First-principles data

Formula; Case; Functional; Result
product complex of the gas-phase protolysis RhCp(CO)2 + CH3CH2OH → Rh(CH3CH2O)(CO)2 + CpH; singlet; ωB97X-D3(BJ); "Rh–C separation for the bond that undergoes scission in the reaction 2.33 Å; Rh-C Mayer bond order (bond broken by the reaction) 0.71; H–O separation for the bond that undergoes scission in the reaction 4.63 Å; H-O Mayer bond order (bond broken by the reaction) 0.00; d(Rh–O) for the bond formed by the reaction 1.96 Å; Mayer bond order (MBO) of the Rh–O bond created during the reaction 0.60"
transition state of the gas-phase protolysis Rh(CH2CHCHCH2)Cp + HCl → Rh(CH2CHCHCH2)Cl + CpH; singlet path; ωB97X-D3(BJ); "distance between the Rh and C atoms of the bond being broken 2.24 Å; Mayer bond order of the breaking Rh–C bond 1.07; distance between the H and Cl atoms of the bond being broken 1.34 Å; Mayer bond order of the breaking H–Cl bond 0.79; interatomic distance R(Rh-Cl) of the incipient bond 2.64 Å; Mayer bond order of the forming Rh-Cl bond 0.31"
gas-phase ligand exchange between Rh(CH2CHCH2)(CO)2 and Ga(CH3)3 to form Rh(CH3)(CO)2 and Ga(CH2CHCH2)(CH3)2; -; ωB97X-D3(BJ); "distance between the Rh and C atoms of the reacting bond in the first reactant 2.17 Å; Mayer's bond order for the reacting rhodium-carbon bond in the first-listed reactant 1.51; Hirshfeld charge of Rh in the first reactant 0.16 e; reacting Ga-C bond distance in reactant 2 1.97 Å; Mayer's bond order for the reacting gallium-carbon bond in the second-listed reactant 1.03; Hirshfeld charge on Ga in the second reactant 0.52 e"
the transition state of the gas-phase ligand exchange Rh(MeCp)(chd) + Al(CH3)3 → Rh(CH3)(chd) + Al(MeCp)(CH3)2; "singlet path, step 1 of 2; chd: 1,3-cyclohexadiene"; ωB97X-D3(BJ); "Rh–C separation for the bond that undergoes scission in the reaction 2.20 Å; Rh-C Mayer bond order (bond broken by the reaction) 1.19; Al–C separation for the bond that undergoes scission in the reaction 2.01 Å; Al-C Mayer bond order (bond broken by the reaction) 0.92; d(Rh–C) for the bond formed by the reaction 2.72 Å; Mayer bond order (MBO) of the Rh–C bond created during the reaction 0.17"
the product complex of the gas-phase protolysis Rh(MeCp)(chd) + N2H4 → Rh(NH2NH)(chd) + MeCpH; "singlet; MeCpH: 1-methylcyclopentadiene, chd: 1,3-cyclohexadiene"; ωB97X-D3(BJ); "Rh–C separation for the bond that undergoes scission in the reaction 2.24 Å; Rh-C Mayer bond order (bond broken by the reaction) 0.96; H–N separation for the bond that undergoes scission in the reaction 2.55 Å; H-N Mayer bond order (bond broken by the reaction) 0.00; d(Rh–N) for the bond formed by the reaction 2.03 Å; Mayer bond order (MBO) of the Rh–N bond created during the reaction 1.09"